Au2Cu2In3Sn [Pmm2] by PBE => distance from copper to the furthest atom in its first coordination sphere 2.888 Å
CoCr2O4 spinel, -0.8% biaxial strain in the (001) plane by PBEsol => density 5.297 g/cm3, nearest-neighbor distance averaged over all atoms 1.961 Å, minimum distance from Co to its nearest neighbors 1.952 Å, distance from cobalt to the furthest atom in its first coordination sphere 1.952 Å, relative change in the (001) interplanar spacing 0.959 % [measured: unstrained CoCr2O4 (Fd-3m): density 5.14 g/cm³ (298 K)]
Al4SnSiO10 [Amm2] by r2SCAN => volume 10.1 Å³ per atom
WTcO6 [P4/mmm] by PET-OMat-S (machine-learned potential) => Voigt–Reuss–Hill shear modulus 121.0 GPa, aggregate Young's modulus Y (VRH) 304.7 GPa, second-order elastic constant C11 362.0 GPa, second-order elastic constant C12 229.1 GPa, second-order elastic constant C13 38.43 GPa, second-order elastic constant C33 561.0 GPa
SrV3O6 [R3m] by PBE+U => largest single-site spin moment (m_max) 1.720 μ_B
LaAu [Cmcm], at 1 GPa by SevenNet-l3i5 (machine-learned potential) => minimum optical phonon frequency ω_min at the Γ point (imaginary modes negative) 41.90 1/cm
Au5Ag [P2/m], +2.4% biaxial strain in the (001) plane by PBE => volume 18.2 Å³ per atom
Pb4SnTe5 [C2/m] by MACE-MPA-0 (machine-learned potential) => bulk modulus B 38 GPa
W2Mo2S5Se3 [Cm], +6.75% shear strain between [001] and [010] by LDA => effective mass of electrons 0.57 m_0
TaCo [Pm-3m] by LDA (remark: not the ground state) => electronic density of states near the Fermi level (within about 0.2 eV) 1.461 states/eV per atom, average Fermi velocity 3.730 10⁵ m/s, largest single-site spin moment (m_max) 0.000 μ_B
Li2VNbO6 [Amm2], on the lattice of Li2TaNbO6 by PBE (remark: doubtful) => effective mass of electrons 6.75 m_0
ScNbGe4 [F222] by PBE => calculated band gap 0.00 eV
CrSbO4 [Cmcm] by r2SCAN (remark: not the ground state) => density 5.389 g/cm3, nearest-neighbor distance averaged over all atoms 1.903 Å, lattice constant a 5.482 Å, b 8.810 Å, cell length c 6.067 Å, average of the 4 shortest interatomic distances from the Sb site 1.903 Å
GeSi2O6 [C2], -0.8% uniaxial strain along [001] by PBEsol (remark: doubtful) => hole conductivity effective mass (directional harmonic mean) 3.227 m_0
ZrTi2V2N5 [Immm], +0.5% biaxial strain in the (001) plane by SevenNet-l3i5 (machine-learned potential) => volume 9.7 Å³ per atom
calomel (HgCl), -1% biaxial strain in the (100) plane by HSE06@PBE => calculated minimum vertical band gap 3.970 eV